Calculated properties

* a-InGaZnO₄ (cooling rate 270 K/ps), Zn atom (bonded to 4 O at 1.91 to 2.11 Å), no defects, quench #5: LAK on r2SCAN geometries (remark: such values missed their lab check; a learned potential made the glass) quadrupole coupling C_Q of ⁶⁷Zn 24.4 MHz
* Si(111) surface with each topmost Si atom bonded to one H atom, etch step (*Si)GeHCl2 + HF(g) → *SiH + GeHCl2F(g) (HF breaking the last Ge-Si back bond), A_cell = 1.15 nm²: rev-vdW-DF2//r2SCAN+rVV10 (remark: not checked against measurements) adsorption energy before reaction (negative if bound) -0.26 eV, reaction energy (from the separated reactants to the separated products) 0.15 eV, reaction energy (from the separated reactants to the adsorbed products, before desorption) -0.10 eV, desorption energy of the gaseous product 0.24 eV
* Si(100)-(2×1), with one OH and one H on each dimer, and every OH on the same side of the row versus amorphous SiO2 with 4.1 OH per nm², initial uptake of HfCl4 with no inhibitor, precursor at 10 Pa: transition-state theory on r2SCAN+rVV10 (no better than guessing on published processes) (remark: this method missed its lab check on sticking probabilities; first steps on ideal surfaces, not a film's selectivity; one patch of a glass that a learned potential made; the slab has a lower form; this approach missed its lab check on selectivity) log10 of the uptake rate on hydroxylated Si over that on SiO2 (150 °C) 0.0, log10 of the uptake rate on hydroxylated Si over that on SiO2 (250 °C) -0.1, log10 of the uptake rate on hydroxylated Si over that on SiO2 (350 °C) -0.6
* α-cristobalite SiO2(101) with 4.9 Si-CH3 per nm², etch step (*O)3Si(CH3) + HCl(g) → (*O)3SiCl + CH4(g) (HCl replacing CH3), A_cell = 1.63 nm²: rev-vdW-DF2//r2SCAN+rVV10 (remark: not checked against measurements) adsorption energy before reaction (negative if bound) -0.32 eV, reaction energy (from the separated reactants to the separated products) -1.03 eV, reaction energy (from the separated reactants to the adsorbed products, before desorption) -1.11 eV, desorption energy of the gaseous product 0.08 eV
* Nb at the Σ5 (310)[001] symmetric tilt grain boundary in bcc Mo, substituting for Mo 1.2 Å from the boundary plane, one solute atom per 0.78 nm²: r²SCAN (remark: this method missed its lab check) segregation energy from a substitutional site in bulk Mo (negative if bound) 0.10 eV
* amorphous In-Ga-O with In:Ga = 3:1, O atom (bonded to 2 In and 1 Ga at 1.82 to 2.24 Å), no defects, quench #3: r2SCAN with semicore states (remark: such values missed their lab check; a learned potential made the glass) quadrupole coupling C_Q of ¹⁷O 5.38 MHz
* adsorbed Al(C₂H₅)₃ on NiAl(110) (mixed Al/Ni termination, CH₂CHCH₂ precoverage 2.1 nm⁻²), slab cell with a surface area of 0.94 nm²: rev-vdW-DF2 net Bader charge on the adsorbate -0.14 e, work function change on adsorption 0.42 eV, highest harmonic wavenumber of the adsorbate 2987 cm-1
* electrode reaction [SnCl₃(OH)₂(H₂O)]⁻ + 2 H⁺ + 2 e⁻ = [SnCl₃]⁻ + 3 H₂O in water: LC-ωPBE-D3(BJ)/SMD//B3LYP-D4 with no outer waters (remark: the same calculation in ωB97M-V/SMD missed its lab check; the method's mean absolute error on like measurements is 0.44 V) standard reduction potential vs SHE 0.39 V
* the gas-phase reaction cyclo[C(CCH)CHCHCHCHCH] → cyclo[C(CCH)CHCCCHCH] + H2: RPBE//PBE0-D3(BJ) (remark: not checked against measurements) reaction enthalpy at 298 K 364.1 kJ/mol
* alpha-Al₂O₃ (space group R-3c), fluorine–magnesium defect pair (F_O–Mg_Al), most stable configuration of each charge state: HSEsol (remark: the pair may not be bound; not checked against measurements) lowest principal value of the elastic dipole (positive if it expands the crystal) (charge -2, Fermi level at the valence band top) 3.9 eV, middle principal value of the elastic dipole (positive if it expands the crystal) (charge -2, Fermi level at the valence band top) 24.0 eV, highest principal value of the elastic dipole (positive if it expands the crystal) (charge -2, Fermi level at the valence band top) 27.2 eV
* zincite (ZnO), substitutional palladium on the zinc site (Pd_Zn), spin state with total moment 2 μB for defect charge 0 and 1 μB for defect charge -1: HSE (remark: such values missed their lab check) relaxation energy (charge 0, from the geometry of charge -1) 1.12 eV, Huang Rhys factor (charge 0, from the geometry of charge -1) 41, effective phonon energy (charge 0, along the 0/-1 configuration coordinate) 24 meV, effective phonon energy (charge -1, along the 0/-1 configuration coordinate) 18 meV, emission width at 0 K (hole capture at charge -1) 0.40 eV
* unsupported (110) nanosheet comprising 6 cationic layers of t-Hf₀.₅Zr₀.₅O₂ (P42/nmc), orientation given in the axes of a 3.6 × 3.6 × 5.2 Å cell, Hf planes alternating with Zr planes, 1 NH₃ per surface, in-plane cell area 26 Å²: one-shot HSE06 on r2SCAN+rVV10 orbitals and geometries (remark: not checked against measurements) energy of the crystal that it was cut from relative to the bulk monoclinic (P21/c) phase 125.9 meV per cation
* amorphous indium gallium zinc oxide with an atomic ratio of In:Ga:Zn = 4:2:3, O atom (bonded to 1 In and 2 Ga; 2.51 Å from the defect) at an O vacancy holding two H (charge 0; as two H on metals; the missing O was bonded to 3 In; nearest metals In at 2.0 Å, In at 2.2 Å, In at 2.3 Å, Ga at 3.0 Å and Zn at 3.1 Å): LAK on r2SCAN geometries (remark: such values missed their lab check; a learned potential made the glass) quadrupole coupling C_Q of ¹⁷O 3.85 MHz
* TiCl4 adsorbed on bare Co(0001), coverage 1.19 per nm², intact: vdW-DF2 (remark: the same calculation in r2SCAN+rVV10 missed its lab check) adsorption energy (negative if bound) -1.04 eV
* a free-standing (001) film of 6 cation layers cut from monoclinic (P21/c) HfO2, 2×1 cell, bare, doped with 1 Ti for Hf per 53 Å² cell, dopants in the second cation layer: one-shot HSE06 on r2SCAN+rVV10 orbitals and geometries (remark: the same calculation in r2SCAN+rVV10 missed its lab check) segregation energy from the film's middle (negative if favorable) -0.170 eV per Ti
* adsorbed CH₃C(CH)O on Al/Rh-terminated RhAl(110): optB88-vdW//rev-vdW-DF2 (remark: the same calculation in rev-vdW-DF2 missed its lab check) formation energy (against CH4(g), H2O(g) and H2(g)) 2.44 eV
* single Mg atom on free-standing ML 1T-SnS₂ with a top-bottom S vacancy pair at the shortest possible separation: HSE06+rVV10 on r2SCAN+rVV10 geometries (remark: not checked against measurements; may not be converged; a trap on the path costs more to leave) barrier to pass through the sheet from where it lands 1.54 eV
* single molybdenum adatom at the B-type step edge, with its triangular microfacet, on rhodium (111): GGA-PBEsol (remark: the adatom is metastable, as it's lower once it enters or rearranges the surface) energy at the step's foot relative to the terrace -0.960 eV
* amorphous Ga₂O₃, O atom (bonded to 3 Ga at 1.90 to 2.00 Å), no defects, quench #1: HSE06 on r2SCAN geometries (remark: such values missed their lab check; a learned potential made the glass) quadrupole coupling C_Q of ¹⁷O 5.78 MHz
* reaction Ir(MeCp)(chd)* + O* → Ir(MeCp)* + cyclo[CH(O)CHCH2CH2CHCH]* on Ir(111) precovered with 7.4 O per nm², 1.61 nm² cell, chd: 1,3-cyclohexadiene: rev-vdW-DF2 (remark: this method missed its lab check on clean surfaces' barriers; an adsorbed state may be short-lived; the path may rise further; only an estimate, as no saddle converged) activation barrier from the separately adsorbed reactants 1.37 eV
* AlH₃Cl_ad → AlH₂Cl_ad + H_ad on Al-terminated γ-TiAl (110): harmonic transition-state theory on RPBE//rev-vdW-DF2 (remark: a bond is so stretched that an adsorbate may be little more than its pieces) log10 of the forward rate constant in s⁻¹ (200 °C) 11.5, log10 of the forward rate constant in s⁻¹ (300 °C) 11.8, log10 of the forward rate constant in s⁻¹ (400 °C) 12.0, log10 of the backward rate constant in s⁻¹ (300 °C, per site at unit coverages) 10.1
* hydroxylated (-111) surface of monoclinic HfO₂ with 2.3 terminal OH/nm² and 2.3 bridging OH/nm², band of the Mo-Cl stretch of Cl bonded to Mo (mixed with the skeletal bend at Hf bonded to seven O; 2 modes per cell) at the reacting site after the step O-H* + MoO2Cl2 → O-MoO2Cl* + HCl, 1.3 nm² per periodic cell: GGA-PBEsol (remark: not checked against measurements; the product may have lower forms; less sure, as it couples to atoms that were held) infrared intensity (per cell, field normal to the surface) 110 km/mol
* amorphous In-Ga-Zn oxide (In:Ga:Zn = 2:1:1), In atom (bonded to 6 O; 3.64 Å from the defect) at an O vacancy holding one H (charge -1; as H on metal; the missing O was bonded to 1 In and 2 Ga; nearest metals Ga at 1.8 Å, In at 2.1 Å, Ga at 2.7 Å, In at 3.2 Å and Zn at 3.3 Å): r²SCAN (remark: not checked against measurements; a learned potential made the glass; it may ionize in a larger cell; metals trap two of the electrons, and in HSE06 such forms are almost never as stable as charge +1; includes a lasting rearrangement of the glass; without the cell's charged background, about 0.2 eV higher per unit of positive charge; with the core hole its sign may differ) initial-state In 1s binding-energy shift (relative to its element's mean in the defect-free film) -0.31 eV, initial-state In 1s binding-energy shift (relative to the same atom without the defect) -0.20 eV
* Ru(0001) without adsorbates, one impact of a neutral 25 eV Ar atom, impact along the surface normal, target point offset 0.1 Å from the highest Ru, lateral distances 0.10 Å to top Ru and 1.48 Å to subsurface Ru (2.0 Å deep), substrate temperature 0 K: r2SCAN molecular dynamics (remark: not checked against measurements; one trajectory, not a mean) number of the slab's bonds left broken 0.00
* zincblende CdTe (space group F-43m), interstitial hydrogen (Hᵢ), charge -1, C2v symmetry, local vibrational mode: the 2nd highest of 3: HSE06 at r2SCAN's lattice harmonic wavenumber (64-site cell, one k-point) 872 cm-1
* hexagonal GaN, vacancy–hydrogen defect pair (V_N–Hᵢ), charge 0, atom: Ga with 3 N at 1.97 to 2.06 Å and 1 Ga at 2.70 Å, 1.8 Å from the defect: r2SCAN ΔSCF (remark: such values missed their lab check, which had only other elements) core-level Ga 2p binding-energy shift (relative to the perfect crystal) -0.38 eV, initial-state part of the Ga 2p shift (relative to the perfect crystal) 0.00 eV, final-state (screening) part of the Ga 2p shift (relative to the perfect crystal) -0.38 eV
* nitrided SiO₂ film on the polar 4H-SiC surfaces, Si atom (bonded to 4 C at 1.85 to 1.91 Å; 4.8 Å from the defect's centre; 5.8 Å into the 4H-SiC from the interface at the Si face (0001) of 4H-SiC) at interstitial H (charge -1; 2.5 Å into the 4H-SiC from the interface at the Si face (0001) of 4H-SiC) in a stack: HSE (remark: one small model of the interface) intrinsic-atomic-orbital (IAO) charge of Si (ground state) 1.05 e
* gaseous SnCl(NHMe2), name: chloro(dimethylamine)tin: ωB97M-V//ωB97X-D3(BJ) (remark: not checked against measurements) adiabatic electron affinity (the anion is in loosely held pieces) 0.72 eV
* t-phase ZrO₂ (P42/nmc) with 6.25% Nd (cation-site basis) and 1.56% compensating O vacancies (O-site basis), epitaxial constraint: polar phase (001), biaxial strain +2%, orientation of lowest energy for this phase, 1 SQS, Zr₃₀Nd₂O₆₃: r2SCAN+rVV10 (remark: the tetragonal cell is distorted, and is tetragonal only on average) effective coordination number of Nd 7.5, mean bond length of Nd 2.403 Å, effective coordination number of Zr 6.1, mean bond length of Zr 2.135 Å, effective coordination number of O 3.1, mean bond length of O 2.146 Å
* aqueous conversion of [Ni(NO3)(H2O)5]⁺ (octahedral, triplet, ligand bound by 1 O) to [Ni(NO3)(H2O)4]⁺ (octahedral, triplet, ligand bound by 2 O), balanced by liquid water; ligand, in any protonation state: nitrate: ωB97M-V/SMD//B3LYP-D4 with no outer waters (remark: not checked against measurements) standard Gibbs energy change at 25 °C 11.1 kJ/mol
* gas-phase reaction CH3NHCHCH2 → CH3NCHCH2 + H: rev-vdW-DF2//PBE0-D3(BJ) (remark: not checked against measurements) reaction enthalpy at 298 K 352.9 kJ/mol
* adsorbed CH₃CH(CH₃)NC(CH₃)NC(CH₃)CH₃ on Co/Si-terminated CoSi(100): rev-vdW-DF2 zero-point energy change on adsorption 0.05 eV, net Bader charge on the adsorbate -1.18 e, work function change on adsorption (one adsorbate per 1.56 nm²) -0.98 eV, highest harmonic wavenumber of the adsorbate 3121 cm-1